Computed values

uncovered (110) surface of SnO2 with the rutile structure, ordered monolayer of the carboxylic acid C5H10O2 (R-COOH → RCOO* + H*, R = butyl, H* on a surface anion) | BEEF-vdW on rev-vdW-DF2 geometries (remark: not checked against measurements; sensitive to the slab's thickness; a small difference, which magnifies errors) | ΔE_rxn per additional molecule for a coverage change from 2.33 to 3.11 nm⁻² (exothermic if negative) -1.6 eV